compound; space group; case; theory; remark; result
gaseous Mo(EtCp)(CO); -; name: carbonyl(ethylcyclopentadienyl)molybdenum; PBE0-D3(BJ)//ωB97X-D3(BJ); -; "vertical ionization energy 6.44 eV; first adiabatic ionization energy 6.22 eV"
a 2-atom Co cluster on bare RuO2(110); -; lowest form found, unreacted with the surface; r²SCAN+rVV10; "this method missed its lab check; rests on an intact structure that is metastable against reacting with the surface; the slab's magnetism may be an artefact"; "Eb = [n E_adatom/slab − E_cluster/slab − (n − 1) E_slab]/n 0.11 eV; energy cost of splitting off one atom as an isolated adatom 0.22 eV; E_bind per atom, free-atom reference (positive = stable) 3.77 eV"
loss of one H atom from adsorbed CH3C(CH)CH2 to the Al/Ni-terminated NiAl(110) surface, leaving CH3C(CH)CH* and H*; -; -; rev-vdW-DF2; -; "stretched C-H bond length in the TS geometry (bond breaking) 1.83 Å; abs(ν_imag) at the TS, rigid slab 687 cm^-1; net adsorbate charge at the transition state from Bader analysis -1.62 e; ZPE correction to Ea,fwd -0.13 eV"
polar orthorhombic (Pca21) ZrO2 with Gd on 3.12% of the cation sites and F on 1.56% of the anion sites; -; stress-free, one quasi-random Zr31GdO63F cell, uniform polarization reversal through the tetragonal structure; HSE06 on r²SCAN+rVV10 geometries; 4f levels left out; calculated energy gap (at the transition state) 5.80 eV
amorphous Si3N4 surface with 4.3 NH2 nm⁻² and 4.3 NH nm⁻²; -; "reaction Mo(CO)6 → MoC6O6(NH2)* (in which the surface's Si-N bond parts, with what it took from the surface in brackets) at a full inhibitor layer of HCOOH (bound by HCOOH + NH2* → CHO2* + NH3; 4.3 per nm²), less one molecule per cell,, 1.16 nm² cell"; ωB97M-V//r²SCAN+rVV10; "not checked against measurements; its edge-sharing tetrahedra may be unusually reactive; one patch of a glass that a learned potential made; the slab has a lower form"; energy change of reaction from isolated reactants to adsorbed products -0.61 eV
pair of neutral C and Au atoms in vacuum; -; lowest electronic state found; scalar-relativistic r²SCAN; -; "highest occupied orbital eigenvalue εH at 1.1 Å -4.10 eV; highest occupied orbital eigenvalue εH at 1.2 Å -4.29 eV; highest occupied orbital eigenvalue εH at 1.3 Å -4.50 eV; highest occupied orbital eigenvalue εH at 1.4 Å -4.71 eV; highest occupied orbital eigenvalue εH at 1.5 Å -4.92 eV; highest occupied orbital eigenvalue εH at 1.6 Å -5.12 eV"
H-terminated Si(110) (one H per surface Si atom); -; etch step (*Si)(*SiH)2SiF + HF(g) + H2O(g) → (*SiH)2SiF2 + *SiH + H2O(g) (HF breaking the Si-Si back bond, with H2O as the proton's relay), 1.25 nm² cell; r²SCAN+rVV10; -; "new Si-F bond length in the product 1.60 Å; new Si-H bond length in the product 1.49 Å"
GaN; -; vacancy–oxygen complex (V_Ga–O_N), charge -2, atom: N with 3 Ga at 1.85 Å, 2.1 Å from the defect; HSE06 ΔSCF on r²SCAN geometries; such values missed their lab check; N 1s core-electron binding energy shift (ΔCEBE) relative to the pristine lattice -2.26 eV
amorphous In-Zn oxide (In:Zn = 1:3); -; "In atom (neighbours O at 2.07, 2.08, 2.15, 2.17 and 2.31 Å; nearest metal Zn at 2.92 Å; 3.84 Å from the defect) at an O vacancy (charge +1; the missing O was bonded to 2 In and 2 Zn; nearest metals In at 1.8 Å, In at 2.3 Å, Zn at 2.5 Å, Zn at 2.9 Å and Zn at 2.9 Å)"; LAK on r²SCAN geometries; "a learned potential made the glass; it may ionize in a larger cell; this form is never the stable one in HSE06"; "spin-up minus spin-down s-electron count in the atomic PAW sphere 0.003 electrons; atomic p spin population (PAW sphere) 0.000 electrons; net spin of d character in the atom's projector augmented-wave sphere 0.000 electrons"
gaseous TeH(OMe); -; name: hydrido(methoxo)tellurium; ωB97X-D3(BJ); -; "Te Hirshfeld charge 0.18 e; Hirshfeld charge of the lone H atom attached to the central Te atom 0.00 e; methoxy group Hirshfeld charge q(OMe) -0.17 e"
otherwise clean Si(001)-2×1 with one C atom substituted at the nearest equivalent top-layer site that is not bonded to the site; -; reaction H* + H* → H2(g) (recombinative desorption) at neighbouring atoms of two dimers in one row (Si-H and Si-H), 2.36 nm² cell; RPBE//r²SCAN+rVV10; "r2SCAN+rVV10 missed its lab check on barriers; a bare dimer is flat rather than buckled in some state; a state with two lone dangling bonds may have a lower, spin-polarized form"; "activation energy Ea 2.07 eV; reverse barrier from the adsorbed products 0.19 eV"
hydrogen interstitial in melt-quenched amorphous InGaZnO4 (3 K/ps); -; 168-atom sample no. 8; r²SCAN; "a learned potential made the glass; the activation energy is too high, to judge by measurements"; effective long-range hopping barrier with the deepest site as energy zero, charge +1 1.30 eV
the reaction CH2C* → CHC* + H* on Si-terminated CoSi2(111); -; -; harmonic transition-state theory on r²SCAN+rVV10//rev-vdW-DF2; the same calculation in rev-vdW-DF2 missed its lab check on barriers; "log10 of the forward rate coefficient in s⁻¹ at 200 °C 3.4; log10 of the forward rate coefficient in s⁻¹ at 300 °C 4.8; log10 of the forward rate coefficient in s⁻¹ at 400 °C 5.9; log10(k_rev/s⁻¹) at 300 °C, per site at unit coverages 3.8"
Cu substituting for one Ir atom at a depth of 2.3 Å in Al/Ir-terminated IrAl(110); -; -; rev-vdW-DF2; this method missed its lab check on pure metals; "substitution energy E_sub (Cu on the Ir site, elemental solid reference states) 1.10 eV; impurity segregation energy, E(this site) − E(same site type 4.4 Å deep) -0.40 eV"
adsorbed aluminum cluster of 6 atoms on clean InP(110); -; unreacted with the surface; rev-vdW-DF2; "the same calculation in r2SCAN+rVV10 missed its lab check; may include a change of the surface itself; rests on an intact structure that is metastable against reacting with the surface; the flat form isn't level"; energy of the heaped or upright form less the flat-lying form 0.18 eV
acetylacetonate dissociation into CH3CCHC(CH3)O and O on the Co/Si-terminated (100) surface of CoSi; -; acac: acetylacetonate; harmonic transition-state theory on optB88-vdW//rev-vdW-DF2; "the same calculation in rev-vdW-DF2 missed its lab check on barriers; the barrier may be too low, as DFT didn't follow the whole path"; "log10 of the forward rate coefficient in s⁻¹ at 200 °C 3.4; log10 of the forward rate coefficient in s⁻¹ at 300 °C 4.9; log10 of the forward rate coefficient in s⁻¹ at 400 °C 6.0; log10(k_rev/s⁻¹) at 300 °C, per site at unit coverages 4.9"
gaseous Al(nPr)Cl; -; name: chloro(propyl)aluminium; r²SCAN-D4//ωB97X-D3(BJ); -; first adiabatic ionization energy 6.63 eV
AlN(0001), with NH2 on three in four of the top Al atoms and NH3 on the rest; -; reaction N-H* + MoO2Br2 → N-MoO2Br* + HBr, 1.00 nm² cell, gas at 10 Pa; transition-state theory on rev-vdW-DF2//r²SCAN+rVV10; "this method missed its lab check on sticking probabilities; the polar slab has an unscreened field"; log10 of the fraction of impinging molecules that react at 250 °C -4.9
gas-phase silyl group transfer between Al(CH3)3 and SiHCl3 producing Al(SiCl3)(CH3)2 and CH4; -; -; r²SCAN-D4//ωB97X-D3(BJ); not checked against measurements; enthalpic barrier at 298 K from infinitely separated reactants along the singlet reaction path 89.7 kJ/mol
SiO2 on the (001) surface of Si0.75Ge0.25 constrained in plane to the silicon lattice; -; "interstitial H (charge +1; 1.4 Å into the amorphous SiO2 from the interface; nearest its centre are H at 0.0 Å, O at 1.0 Å and O at 2.3 Å) in a stack"; PBEsol on HSE06 geometries; "atoms' shifts narrowly missed their lab check; one small model of the interface; the alloy is an ordered stand-in"; "defect-induced initial-state O 1s core-level shift for one atom 1.0 Å from the defect center 2.99 eV; defect-induced initial-state O 1s core-level shift for one atom 2.3 Å from the defect center 0.77 eV; defect-induced initial-state Si 2p core-level shift for one atom 2.4 Å from the defect center 1.20 eV; defect-induced initial-state Si 2p core-level shift for one atom 2.5 Å from the defect center 0.92 eV; defect-induced O 1s core-level binding energy shift (initial-state approximation, single atom at 2.9 Å from the defect centre, lower-valued of 2 groups there) 0.48 eV; defect-induced initial-state O 1s binding-energy shift for one atom 2.9 Å from the defect center (higher-valued of 2 site types at that distance) 0.88 eV"
monoclinic P21/c Hf0.75Zr0.25O2; -; stress-free, one quasi-random Hf24Zr8O64 cell; LDA; -; "average clamped static dielectric constant 18.0; lowest eigenvalue of the clamped static dielectric tensor 14.6; intermediate principal static dielectric constant at constant strain 18.6; ε_max^S (static, largest principal value) 20.7"
Si-substituted GaAs (F-43m, As-site dopant fraction 6.25%, dopant concentration 1.4×10²¹ cm⁻³); -; periodic array of neutral dopants, at the undoped r2SCAN lattice, no spin-orbit coupling; HSE06 on r²SCAN geometries; not checked against measurements; "ratio of doped to pristine band group velocity at the Fermi level, with supercell folding corrected for 1.03; Bloch character of the unfolded band at the Fermi energy 84 %; Si contribution to the band at the Fermi level 7.6 %; contribution of the replaced host atom to the band at the Fermi surface before doping 4.4 %"
cubic Al; Fm-3m; substitutional gallium dopant; RPBE + defect scattering theory; -; dρ_0/dc (c → 0) 0.196 μΩ cm per at.%
the Σ5 (001) twist grain boundary in fcc Ir; -; -; r²SCAN; -; distance from the center of the largest interstitial hole to the nearest nucleus 2.02 Å